DFT results

DFT (PBEsol) predicts that the (11-20) trigonal B2NP surface (P3m1) (4.3 Å film) has a mean distance to the nearest neighbour of 1.596 Å, a distance between the film's outermost nuclei of 3.519 Å and a shortest distance between two atoms of 1.435 Å.
DFT (PBE) gives the (1 0 0) orthorhombic CsO3Cl surface (Pmn21) (9.8 Å film) a mean distance to the nearest neighbour of 1.843 Å, a distance between the film's outermost nuclei of 8.579 Å and a shortest distance between two atoms of 1.506 Å.
DFT (PBEsol) predicts that a (1 0 0)-oriented surface of tetragonal calcium nickel zinc phosphide (CaNiZnP2) (I-4m2) (5.8 Å film) has a mean distance to the nearest neighbour of 2.411 Å, a distance between the film's outermost nuclei of 4.580 Å and a shortest distance between two atoms of 2.226 Å.
DFT (PBE) predicts that a thin film exposing the (0001) face of Co (about 14 Å thick, with Pd for the outermost Co) has a mean distance to the nearest neighbour of 2.466 Å, a height between the outermost atoms of 12.51 Å and a distance from a replaced site to the nearest atom of the rest of the film of 2.673 Å.
DFT (PBEsol) predicts that a (11-20)-oriented surface of rhombohedral mercury zinc sulfide (Hg2Zn3S5) (R3m) (3.9 Å film) has a mean distance to the nearest neighbour of 2.297 Å, a distance between the film's outermost nuclei of 2.692 Å and a shortest distance between two atoms of 2.234 Å.
DFT (PBEsol) gives a thin film exposing the (001) face of W (about 8 Å thick, with In for the outermost W) a mean distance to the nearest neighbour of 2.592 Å, a height between the outermost atoms of 7.953 Å and a distance from a replaced site to the nearest atom of the rest of the film of 2.743 Å.
DFT (PBE) gives a (1 1 1)-oriented surface of cubic Co3Cu intermetallic (Pm-3m) (6.1 Å film) a mean distance to the nearest neighbour of 2.460 Å, a distance between the film's outermost nuclei of 4.213 Å and a shortest distance between two atoms of 2.446 Å.
DFT (PBE) predicts that a thin film exposing the (010) face of titanium gallium silicide (Ti2GaSi) (about 10 Å thick (on the ordered crystal's own axes), with Cd for the outermost Ga) has a mean distance to the nearest neighbour of 2.608 Å, a height between the outermost atoms of 10.95 Å and a distance from a replaced site to the nearest atom of the rest of the film of 2.885 Å.
DFT (PBE) predicts that the (1 1 0) CsCl-type CoFe surface (10.1 Å film) has a mean distance to the nearest neighbour of 2.424 Å, a distance between the film's outermost nuclei of 8.095 Å and a shortest distance between two atoms of 2.363 Å.
DFT (PBEsol) predicts that the (1 0 0) tetragonal LiZnPS4 surface (I-4) (11.4 Å film) has a mean distance to the nearest neighbour of 2.124 Å, a distance between the film's outermost nuclei of 11.24 Å and a shortest distance between two atoms of 1.972 Å.
PBE+D3(BJ) gives an atomically thin sheet of monoclinic SnSSe (P2/m) (5 layers) a mean distance to the nearest neighbour of 2.637 Å, a height between the outermost atoms of 27.02 Å and a mean spacing of the layers of 5.942 Å.
DFT (PBE) gives the (10-10) surface of ZrTi2C3 (P-3m1) (11.0 Å film) a mean distance to the nearest neighbour of 2.109 Å, a distance between the film's outermost nuclei of 9.688 Å and a shortest distance between two atoms of 1.988 Å.
DFT (PBEsol) predicts that a (11-20)-oriented surface of trigonal indium aluminum nitride (InAlN2) (P3m1) (6.6 Å film) has a mean distance to the nearest neighbour of 1.903 Å, a distance between the film's outermost nuclei of 5.317 Å and a shortest distance between two atoms of 1.810 Å.
DFT (r2SCAN) gives the (0 0 1) C54 TiGe2 surface (Fddd) (8.7 Å film) a mean distance to the nearest neighbour of 2.612 Å, a distance between the film's outermost nuclei of 6.822 Å and a shortest distance between two atoms of 2.562 Å.
DFT (PBEsol) gives a (1 0 0)-oriented surface of tetragonal strontium nickel germanide (SrNi2Ge2) (I4/mmm) (6.2 Å film) a mean distance to the nearest neighbour of 2.463 Å, a distance between the film's outermost nuclei of 4.444 Å and a shortest distance between two atoms of 2.246 Å.
DFT (PBE) predicts that a (1 1 0)-oriented surface of orthorhombic VPtNi intermetallic (Imm2) (6.5 Å film) has a mean distance to the nearest neighbour of 2.520 Å, a distance between the film's outermost nuclei of 4.302 Å and a shortest distance between two atoms of 2.485 Å.
DFT (PBEsol) predicts that a (1 0 0)-oriented surface of orthorhombic strontium lead copper oxide (SrPbCuO3) (Imm2) (7.0 Å film) has a mean distance to the nearest neighbour of 2.060 Å, a distance between the film's outermost nuclei of 5.770 Å and a shortest distance between two atoms of 1.912 Å.
DFT (PBE) gives a (11-20)-oriented surface of hexagonal RhCo intermetallic (P-6m2) (6.6 Å film) a mean distance to the nearest neighbour of 2.478 Å, a distance between the film's outermost nuclei of 5.288 Å and a shortest distance between two atoms of 2.394 Å.
DFT (PBEsol) predicts that the (1 1 0) antifluorite Mg2Sn surface (7.1 Å film) has a mean distance to the nearest neighbour of 2.892 Å, a distance between the film's outermost nuclei of 5.192 Å and a shortest distance between two atoms of 2.855 Å.
DFT (PBE) predicts that a thin film exposing the (100) face of InBi intermetallic (about 10 Å thick, with Sb for the outermost Bi) has a mean distance to the nearest neighbour of 3.094 Å, a height between the outermost atoms of 7.363 Å and a distance from a replaced site to the nearest atom of the rest of the film of 3.037 Å.
DFT (r2SCAN) gives the (1 0 0) monoclinic Pb4S2SeTe surface (C2/m) (7.0 Å film) a mean distance to the nearest neighbour of 2.769 Å, a distance between the film's outermost nuclei of 6.422 Å and a shortest distance between two atoms of 2.535 Å.
DFT (PBE) predicts that the (11-20) trigonal Pb3SSeTe surface (P3m1) (4.4 Å film) has a mean distance to the nearest neighbour of 2.826 Å, a distance between the film's outermost nuclei of 2.470 Å and a shortest distance between two atoms of 2.726 Å.
rev-vdW-DF2 predicts that a sheet of Ge2Sb4S3Te5 (Pm) (1 layer) has a mean distance to the nearest neighbour of 2.771 Å, a height between the outermost atoms of 11.57 Å, a lattice constant a of 4.096 Å and a lattice constant b of 6.937 Å.
DFT (PBEsol) predicts that a (111) film of Zr3Cd (about 8 Å thick, with Al for the outermost Cd) has a mean distance to the nearest neighbour of 3.027 Å, a height between the outermost atoms of 4.923 Å and a distance from a replaced site to the nearest atom of the rest of the film of 3.023 Å.